titania (P6222) by r²SCAN → calculated band gap 3.89 eV [experimental value: TiO2 (anatase, I41/amd): band gap 3.2 eV (bulk value)]
LaNi4Cu (P-6m2), [0001] axis strained by +1.5%, remaining dimensions unchanged by GGA-PBE → calculated band gap 0.00 eV [experimental value: unstrained LaNi4Cu (Haucke compound, P6/mmm): band gap 0 eV (a metal, no gap)]
TaSi3C4 (P3m1) by GGA-PBE → volume per atom 11.5 A^3/atom
PbSiO4 (Cmmm) by LDA → heat of formation -1.98 eV per atom
Mo2Se3Te (P3m1), +2.4% biaxial strain in the (0001) plane, other dimensions held by PET-OMAD-S+D3(BJ) (machine-learned potential) → ΔE vs. the undeformed cell 15.77 meV atom⁻¹, mean biaxial stress (tension positive) 5.074 GPa
ilmenite cadmium metastannate, constrained to the CaSnO3 lattice by GGA-PBEsol → electron effective mass m* 0.16 m_e
Ge3Si3N8 (R3) by PW91 (remark: doubtful) → directionally averaged hole effective mass (harmonic mean) 1.340 m_e
Cd4NiSe5 (R3m), pressure: 2 GPa by GGA-PBEsol → magnetic moment 0.09 μ_B/atom